| compound | symmetry | method | result |
|---|---|---|---|
| RbCu<sub>2</sub>Si | P6<sub>3</sub>/mmc | r²SCAN+rVV10 | density 4.44 g/cm³; energy above competing phases 49 meV/atom; cohesive energy 3.52 eV/atom; states at Fermi level 0.46 per eV per atom |
| Li2PtCl6 | P-31m | vdW-DF-cx | density 3.53 g/cm³; energy above competing phases -60 meV/atom |
| CuPN<sub>2</sub> | R-3m | DFT (r2SCAN) | density 5.69 g/cm³; energy above competing phases 163 meV/atom; cohesive energy 4.33 eV/atom |
| fluorite-type AuGa<sub>2</sub> | - | DFT-PBE | density 9.33 g/cm³; energy above competing phases -86 meV/atom; cohesive energy 3.01 eV/atom; states at Fermi level 0.33 per eV per atom |